{"compound": "V4CrNi", "space_group": "#123", "method": "hybrid DFT (HSE06)", "bulk elastic modulus [GPa]": 229}
{"compound": "CrAg3Se4", "space_group": "#215", "method": "hybrid DFT (HSE06)", "remark": "doubtful: the cell isn't fully relaxed", "bulk elastic modulus [GPa]": 18}
{"compound": "CsRb2K3TeS2Se3", "space_group": "#1", "method": "DFT-PBEsol", "bulk elastic modulus [GPa]": 16}
{"compound": "BeAl2SiP4", "space_group": "#121", "method": "DFT-PBEsol", "bulk elastic modulus [GPa]": 91}
{"compound": "RbCsPdC2", "space_group": "#156", "method": "PET-OMAD-S (machine-learned potential)", "bulk elastic modulus [GPa]": 32}
{"compound": "LuCoBN", "space_group": "#129", "method": "MACE-MPA-0 (machine-learned potential)", "bulk elastic modulus [GPa]": 214}
{"compound": "YSc3Pt4Sb4", "space_group": "P-43m", "method": "DFT-PBEsol", "bulk elastic modulus [GPa]": 121}
{"compound": "SrInFeF6", "space_group": "#156", "method": "SevenNet-0 (machine-learned potential)", "bulk elastic modulus [GPa]": 56}
{"compound": "NaAu2Cl3", "space_group": "I4/mmm", "method": "hybrid DFT (HSE06)", "remark": "doubtful: it relaxed to a cell whose proportions differ from the given one's by over 8%", "bulk elastic modulus [GPa]": 14}
{"compound": "InGaAl2P4", "space_group": "#115", "method": "DFT-PBEsol", "bulk elastic modulus [GPa]": 81}
{"compound": "HfRu2Sb", "space_group": "#123", "method": "DFT-PBEsol", "bulk elastic modulus [GPa]": 213}
{"compound": "InGa2Al2N5", "space_group": "#8", "method": "DFT-PBEsol", "bulk elastic modulus [GPa]": 180}